Q: What does r2SCAN meta-GGA give for IrSnTe4 in P-1?
A: The electronic density of states near the Fermi level (within about 0.4 eV) is 0.427 states/eV per atom.

Q: What does HSE06 hybrid DFT give for antiperovskite Co3InN?
A: The electronic density of states near the Fermi level (within about 0.4 eV) is 0.216 states/eV per atom, the spin polarization around the Fermi energy is -45.24 % and the maximum site-projected spin moment is 1.194 μ_B.

Task: estimate the HSE06 hybrid DFT result for FeGa2 in Fm-3m (remark: not the ground state; doubtful).
Answer: electronic density of states near the Fermi level (within about 0.4 eV) 0.552 states/eV per atom, Voigt–Reuss–Hill shear modulus 42.53 GPa, E_VRH 114.6 GPa, largest normal-mode wavenumber at the simulation cell's Brillouin-zone center 262.4 cm^-1, Poisson's ratio from the Hill-averaged bulk and shear moduli 0.347 and isotropic aggregate VP 4.988 km/s

Q: What does rev-vdW-DF2 give for TaCu2Al in Cmmm?
A: The electronic density of states near the Fermi level (within about 0.4 eV) is 0.501 states/eV per atom.

Q: What does HISS give for LaZn2 in P6/mmm?
A: The electronic density of states near the Fermi level (within about 0.4 eV) is 0.757 states/eV per atom and the largest normal-mode wavenumber at the simulation cell's Brillouin-zone center is 173.7 cm^-1.

Q: What does SCAN+rVV10 give for NiAs-type IrSn in P63/mmc?
A: The electronic density of states near the Fermi level (within about 0.4 eV) is 0.464 states/eV per atom.

Q: What does DFT (PBEsol) give for CaHfZrIr2 in I-4m2?
A: The electronic density of states near the Fermi level (within about 0.4 eV) is 0.625 states/eV per atom, the largest normal-mode wavenumber at the simulation cell's Brillouin-zone center is 244.8 cm^-1 and the ΔH_mix relative to CaHf2Ir2 (I4/mmm) and CaZr2Ir2 (I4/mmm) is 0.942 meV/atom.

Task: estimate the DFT (PBEsol) result for Ba2Ga2AlSi in P-4m2.
Answer: electronic density of states near the Fermi level (within about 0.4 eV) 0.468 states/eV per atom, largest normal-mode wavenumber at the simulation cell's Brillouin-zone center 264.2 cm^-1 and ΔH_mix relative to BaGaAl (P4/nmm) and BaGaSi (P4/nmm) 12.51 meV/atom

Task: estimate the HSE06+D3(BJ) result for Nb2S in P4/nmm.
Answer: electronic density of states near the Fermi level (within about 0.4 eV) 0.411 states/eV per atom

Task: estimate the AM05 result for HfZrTi8Mn2 in P-1.
Answer: electronic density of states near the Fermi level (within about 0.4 eV) 1.028 states/eV per atom

Task: estimate the HISS result for TaRu3Si2 in P4/mmm.
Answer: electronic density of states near the Fermi level (within about 0.4 eV) 0.370 states/eV per atom

Q: What does DFT (PBEsol) give for ScHfNi2 in Cmmm?
A: The electronic density of states near the Fermi level (within about 0.4 eV) is 0.827 states/eV per atom and the largest normal-mode wavenumber at the simulation cell's Brillouin-zone center is 239.0 cm^-1.

Task: estimate the DFT (PBEsol) result for NiZnAl4 in I41/amd.
Answer: electronic density of states near the Fermi level (within about 0.4 eV) 0.309 states/eV per atom, Voigt–Reuss–Hill shear modulus 53.13 GPa, E_VRH 135.2 GPa, single-crystal elastic constant C11 144.4 GPa, single-crystal elastic constant C12 78.48 GPa and single-crystal elastic constant C13 67.85 GPa

Q: What does DFT (PBEsol) give for NbPt in P4/mmm?
A: The electronic density of states near the Fermi level (within about 0.4 eV) is 0.617 states/eV per atom.

Task: estimate the r²SCAN+rVV10 result for CrCo2Ni2 in C2/m.
Answer: electronic density of states near the Fermi level (within about 0.4 eV) 1.236 states/eV per atom, spin polarization around the Fermi energy -18.18 % and maximum site-projected spin moment 2.067 μ_B

Q: What does r2SCAN meta-GGA give for Hf2NbAu in P4/mmm?
A: The electronic density of states near the Fermi level (within about 0.4 eV) is 0.955 states/eV per atom and the largest normal-mode wavenumber at the simulation cell's Brillouin-zone center is 194.2 cm^-1.

Q: What does MS-B86bl give for TiMoGeC3 in P3m1 (in the TiMoSiC3 lattice)?
A: The electronic density of states near the Fermi level (within about 0.4 eV) is 0.160 states/eV per atom.

Q: What does HISS give for NbNi2Ga in Immm?
A: The electronic density of states near the Fermi level (within about 0.4 eV) is 0.358 states/eV per atom.

Q: What does rVV10 give for W3SnSe4Te4 in Pmm2?
A: The electronic density of states near the Fermi level (within about 0.4 eV) is 0.333 states/eV per atom, the Voigt–Reuss–Hill shear modulus is 17.79 GPa, the E_VRH is 46.07 GPa and the Poisson's ratio from the Hill-averaged bulk and shear moduli is 0.295.

Q: What does BEEF-vdW give for Ga7PBi6 in I-4m2?
A: The electronic density of states near the Fermi level (within about 0.4 eV) is 0.170 states/eV per atom.

Q: What does r2SCAN meta-GGA give for W4SiC3 in Fmm2?
A: The electronic density of states near the Fermi level (within about 0.4 eV) is 0.231 states/eV per atom, the largest normal-mode wavenumber at the simulation cell's Brillouin-zone center is 607.5 cm^-1 and the ΔH_mix relative to WC (P-6m2) and WSi (P-6m2) is 344.5 meV/atom.

Q: What does SCAN give for ZrCuSi in P-6m2?
A: The electronic density of states near the Fermi level (within about 0.4 eV) is 0.491 states/eV per atom.

Q: What does DFT (PBEsol) give for Cr2Ru in Fd-3m?
A: The electronic density of states near the Fermi level (within about 0.4 eV) is 0.803 states/eV per atom.

Q: What does DFT (PBEsol) give for Zr2Zn in C2/m (in the Zr2Au lattice)?
A: The electronic density of states near the Fermi level (within about 0.4 eV) is 0.926 states/eV per atom and the largest normal-mode wavenumber at the simulation cell's Brillouin-zone center is 205.4 cm^-1.

Task: estimate the WC result for Cu10InSn in C2/m.
Answer: electronic density of states near the Fermi level (within about 0.4 eV) 0.286 states/eV per atom

Q: What does DFT (PBEsol) give for MgCdSc8Zr2 in I4/mmm (+1.6% (110) biaxial strain, out-of-plane dimension fixed)?
A: The electronic density of states near the Fermi level (within about 0.4 eV) is 1.443 states/eV per atom, the strain energy per atom is 5.626 meV/atom and the ⟨σ∥⟩ (tension positive) is 2.326 GPa.

Task: estimate the DFT (PBEsol) result for TaVAl in Imma.
Answer: electronic density of states near the Fermi level (within about 0.4 eV) 0.829 states/eV per atom

Task: estimate the DFT (PBEsol) result for V3MoCu4Al4 in I4mm.
Answer: electronic density of states near the Fermi level (within about 0.4 eV) 0.497 states/eV per atom, Voigt–Reuss–Hill shear modulus 77.34 GPa, E_VRH 199.1 GPa, largest normal-mode wavenumber at the simulation cell's Brillouin-zone center 330.6 cm^-1, ΔH_mix relative to VCuAl (P4/nmm) and MoCuAl (P4/nmm) -4.882 meV/atom and Poisson's ratio from the Hill-averaged bulk and shear moduli 0.287

Q: What does r²SCAN+SOC give for Mg3Ta2NbN6 in C2/m?
A: The electronic density of states near the Fermi level (within about 0.4 eV) is 0.307 states/eV per atom and the ΔH_mix relative to MgTaN2 (R-3m) and MgNbN2 (R-3m) is -5.711 meV/atom.

Q: What does DFT-LDA give for Cr4Ir3Rh in I4/mmm?
A: The electronic density of states near the Fermi level (within about 0.4 eV) is 1.072 states/eV per atom.

Q: What does DFT-LDA give for TaVC2 in P4/mmm?
A: The electronic density of states near the Fermi level (within about 0.4 eV) is 0.490 states/eV per atom and the largest normal-mode wavenumber at the simulation cell's Brillouin-zone center is 711.8 cm^-1.

Q: What does HSE06 hybrid DFT give for L12 Pt3Sn in Pm-3m?
A: The electronic density of states near the Fermi level (within about 0.4 eV) is 0.240 states/eV per atom and the largest normal-mode wavenumber at the simulation cell's Brillouin-zone center is 182.2 cm^-1.